Computed values

- CaSe2O5 (space group Pbca), interstitial O: r2SCAN with HSE06 band edges unpaired-electron count n_unp at a net charge of +1 1, unpaired-electron count n_unp at a net charge of 0 0.00, unpaired-electron count n_unp at a net charge of -1 1, unpaired-electron count n_unp at a net charge of -2 0.00
- GaAlSb2 (space group I-42d), O_Sb: r2SCAN+rVV10 with HSE06 band edges (remark: further charges may be stable) unpaired-electron count n_unp at a net charge of +1 0.00, unpaired-electron count n_unp at a net charge of -1 0.00, unpaired-electron count n_unp at a net charge of -2 1, unpaired-electron count n_unp at a net charge of -3 0.00
- MoO3 (molybdic anhydride) (space group Pna2_1), S_O, site at 0.2 0.29 0.46, multiplicity 4, Wyckoff letter a: r2SCAN with HSE06 band edges (remark: further charges may be stable) unpaired-electron count n_unp at a net charge of +4 0.00, unpaired-electron count n_unp at a net charge of +3 1, unpaired-electron count n_unp at a net charge of +1 1, unpaired-electron count n_unp at a net charge of 0 0.00
- CaMgSi2O6 (calcium magnesium disilicate) (space group C2/c), N_O, site (0.15, 0.49, 0.43), multiplicity 8, Wyckoff letter f: r2SCAN with HSE06 band edges unpaired-electron count n_unp at a net charge of +1 2, unpaired-electron count n_unp at a net charge of 0 1, unpaired-electron count n_unp at a net charge of -1 0.00
- Er2Ge2O7 (erbium digermanate) (space group P4_12_12), Cl_O, Wyckoff site 8b, x = 0.06, y = 0.66, z = 0.18: r2SCAN with HSE06 band edges unpaired-electron count n_unp at a net charge of +1 0.00, unpaired-electron count n_unp at a net charge of 0 1, unpaired-electron count n_unp at a net charge of -1 0.00
- Ag2WO4 (disilver tungstate) (space group Pnnm), v_Ag, reduced coordinates (0, 0, 0.28), position 4e: r2SCAN with HSE06 band edges (remark: further charges may be stable) unpaired-electron count n_unp at a net charge of 0 1, unpaired-electron count n_unp at a net charge of -1 0.00
- BaGaAlTe4 (space group P4/nbm), F_Te: r2SCAN+rVV10 with HSE06 band edges unpaired-electron count n_unp at a net charge of +1 0.00, unpaired-electron count n_unp at a net charge of 0 1, unpaired-electron count n_unp at a net charge of -1 0.00
- Ga2Te3 (gallium sesquitelluride) (space group Cc), Sn_Ga, site at 0.03 0.25 0.5, multiplicity 4, Wyckoff letter a: r2SCAN+rVV10 with HSE06 band edges unpaired-electron count n_unp at a net charge of +1 0.00, unpaired-electron count n_unp at a net charge of 0 1, unpaired-electron count n_unp at a net charge of -1 0.00
- Mg2VN3 (space group Cmc2_1), vanadium-on-Mg antisite defect: r2SCAN with HSE06 band edges (remark: further charges may be stable) unpaired-electron count n_unp at a net charge of +3 0.00, unpaired-electron count n_unp at a net charge of +2 1, unpaired-electron count n_unp at a net charge of +1 2
- NdBi2O4I (space group P4/mmm), Sn on Bi's site: r2SCAN with HSE06 band edges unpaired-electron count n_unp at a net charge of +1 0.00, unpaired-electron count n_unp at a net charge of 0 1, unpaired-electron count n_unp at a net charge of -1 0.00
- Hf2ON2 (space group P1), Si_N, site at 0.74 0.49 0.95, multiplicity 1, Wyckoff letter a: r2SCAN with HSE06 band edges (remark: further charges may be stable) unpaired-electron count n_unp at a net charge of +3 0.00, unpaired-electron count n_unp at a net charge of +1 0.00, unpaired-electron count n_unp at a net charge of 0 1, unpaired-electron count n_unp at a net charge of -1 0.00
- Sm3Au3Bi4 (space group I-43d), O_Bi: r2SCAN+rVV10 with HSE06 band edges (remark: further charges may be stable) unpaired-electron count n_unp at a net charge of +1 0.00, unpaired-electron count n_unp at a net charge of -1 0.00, unpaired-electron count n_unp at a net charge of -2 1, unpaired-electron count n_unp at a net charge of -3 0.00
- scheelite-type yttrium vanadate, Mg_Y: r2SCAN with HSE06 band edges (remark: further charges may be stable) unpaired-electron count n_unp at a net charge of 0 1, unpaired-electron count n_unp at a net charge of -1 0.00
- YPSe3S (space group P-1), F on S's site: r2SCAN+rVV10 with HSE06 band edges unpaired-electron count n_unp at a net charge of +1 0.00, unpaired-electron count n_unp at a net charge of 0 1, unpaired-electron count n_unp at a net charge of -1 0.00
- SrSc2S4 (space group Pnma), Li_Sr: r2SCAN with HSE06 band edges (remark: further charges may be stable) unpaired-electron count n_unp at a net charge of 0 1, unpaired-electron count n_unp at a net charge of -1 0.00
- CdGa4P4S (space group R3m), v_Ga, site at 0 0 0.59, multiplicity 3, Wyckoff letter a: r2SCAN with HSE06 band edges (remark: further charges may be stable) unpaired-electron count n_unp at a net charge of +1 0.00, unpaired-electron count n_unp at a net charge of 0 1, unpaired-electron count n_unp at a net charge of -1 2, unpaired-electron count n_unp at a net charge of -2 1, unpaired-electron count n_unp at a net charge of -3 0.00